| crystal | space group | case | functional | remark | result |
|---|---|---|---|---|---|
| delafossite ScCuO2 | R-3m | Lu substituting for Sc, 1 in 7 | r2SCAN | - | lattice constant a 3.246 Å; c-axis length 17.04 Å; average distance from the dopant site to its 6 nearest neighbors 2.206 Å; atomic volume change ΔΩ/Ω0 1.919 % |
| Y6In5Ga | C2/m | - | r²SCAN+SOC | - | near-Fermi-level density of states (DOS, window half-width ≈ 0.4 eV) 0.526 states/eV per atom |
| monoclinic Ni3RuSi4Ti4 | Pm | Si-site Sb (site 4 of 4), 1 out of 8 | PBEsol | - | near-Fermi-level density of states (DOS, window half-width ≈ 0.4 eV) 0.668 states/eV per atom |
| orthorhombic CoRh2W | Ama2 | (010)-oriented surface, film thickness 9.2 Å | optB88-vdW | doubtful | net spin moment 0.12 μB per atom |
| FeCo2Pt | I-4m2 | (100) surface, 3.6 Å film | r2SCAN | - | avg. NN distance rNN 2.480 Å; separation of the film's two opposite outermost atomic planes 1.948 Å; minimum atomic pair distance r_min 2.465 Å |
| tetragonal CuGaMn4Se8 | I-4m2 | - | PBEsol | - | near-Fermi-level density of states (DOS, window half-width ≈ 0.4 eV) 0.653 states/eV per atom; near-EF spin polarization -4.27 %; maximum site-projected spin moment 3.411 μ_B |
| trigonal AlAs2B3P2 | P3m1 | (11-20)-oriented surface, film thickness 6.7 Å | HSE06 | - | calculated energy band gap 1.56 eV |
| hexagonal AuInSc | P-62m | (10-10)-oriented surface, film thickness 11.0 Å | PBEsol | - | E_surf 1.48 J m-2 |